{"compound": "L21 TaRu₂Ga", "method": "PBEsol", "Poisson's ratio νH in the Hill approximation": 0.291, "polycrystalline longitudinal elastic wave velocity vl [km/s]": 5.786, "polycrystalline shear wave velocity [km/s]": 3.140, "Debye temperature ΘD from the average sound velocity [K]": 428.9}
{"compound": "AlBN₂", "space_group": "P4̄m2, tetragonal", "system": "[001], [100] shear strain component = +4.5%", "method": "PBEsol", "Poisson's ratio νH in the Hill approximation": 0.223, "polycrystalline longitudinal elastic wave velocity vl [km/s]": 12.21, "polycrystalline shear wave velocity [km/s]": 7.289, "Debye temperature ΘD from the average sound velocity [K]": 1200}
{"compound": "cubic lithium sulfide", "system": "biaxial ε∥ = -2.4%, (111) plane", "method": "PBEsol", "Poisson's ratio νH in the Hill approximation": 0.206, "polycrystalline longitudinal elastic wave velocity vl [km/s]": 7.388, "polycrystalline shear wave velocity [km/s]": 4.496, "Debye temperature ΘD from the average sound velocity [K]": 606.3}
{"compound": "antifluorite rubidium sulfide", "method": "PBEsol", "Poisson's ratio νH in the Hill approximation": 0.302, "polycrystalline longitudinal elastic wave velocity vl [km/s]": 3.084, "polycrystalline shear wave velocity [km/s]": 1.641, "Debye temperature ΘD from the average sound velocity [K]": 162.8}